Calculated properties

Formula, Symmetry, Case, Method, Remark, Result
c-In2O3, -, "point defect Li_In, on the In site with 6 O neighbours at a mean 2.19 Å, net spin 1 μB at charge -1 and 0 μB at charge -2", HISS + one-dimensional multiphonon theory with HSE06 coupling, "one charge is never the lowest (negative U); the host also self-traps holes; from an extrapolated curve; near or past the s-wave limit, so it only shows fast capture; such values missed their lab check badly, and real capture can be far faster", direct MPE hole capture cross section at 300 K (initial charge -2) 3.9e-14 cm²
β-Si3N4, P63/m, "Si on N's site, on the N site with 3 Si neighbours at a mean 1.74 Å, net spin 1 μB at charge 0 and 0 μB at charge -1, in a metastable form at charge 0", DD-r²SCAN + one-dimensional multiphonon theory with HSE06 coupling, "one charge is never the lowest (negative U); from an extrapolated curve; other routes probably dominate; depends on where the coupling is taken; such values missed their lab check badly, and real capture can be far faster", direct MPE hole capture cross section at 300 K (initial charge -1) 3.1e-23 cm²